PET-OMat-S (machine-learned potential) gives Nb2MoIr (Fm-3m) a longitudinal speed of sound in a polycrystal of 5.308 km/s, a transverse speed of sound in a polycrystal of 2.579 km/s and an elastic Debye temperature of 338.1 K.
MACE-MPA-0 (machine-learned potential) gives LiNbRhIn (F-43m) a longitudinal speed of sound in a polycrystal of 5.546 km/s, a transverse speed of sound in a polycrystal of 3.022 km/s and an elastic Debye temperature of 398.7 K.
MACE-MPA-0 (machine-learned potential) predicts that Au3Cu (Pm-3m) has a longitudinal speed of sound in a polycrystal of 3.253 km/s, a transverse speed of sound in a polycrystal of 1.324 km/s and an elastic Debye temperature of 174.5 K.
GFN1-xTB (tight binding) predicts that cubic Cu₇Ag (Fm3̄m, cubic) (with the lattice vectors of Pd₇Ag) has a longitudinal speed of sound in a polycrystal of 2.981 km/s, a transverse speed of sound in a polycrystal of 1.315 km/s and an elastic Debye temperature of 174.6 K.
r2SCAN meta-GGA gives Zn3CuSe4 (P-43m) a longitudinal speed of sound in a polycrystal of 4.199 km/s, a transverse speed of sound in a polycrystal of 1.992 km/s and an elastic Debye temperature of 238.1 K.
GGA-PBEsol predicts that cubic Sr₂CdSeO₆ (Fm3̄m, cubic) (with the lattice vectors of Ba₂CdSeO₆) has a longitudinal speed of sound in a polycrystal of 5.003 km/s, a transverse speed of sound in a polycrystal of 2.438 km/s and an elastic Debye temperature of 342.0 K.
r2SCAN meta-GGA gives rock-salt uranium antimonide (remark: doubtful) a longitudinal speed of sound in a polycrystal of 3.216 km/s, a transverse speed of sound in a polycrystal of 1.787 km/s and an elastic Debye temperature of 186.4 K.
PET-OMat-S (machine-learned potential) gives cubic La₃Cu₄Sn₄ (I4̄3m, cubic) a longitudinal speed of sound in a polycrystal of 3.512 km/s, a transverse speed of sound in a polycrystal of 1.490 km/s and an elastic Debye temperature of 174.9 K.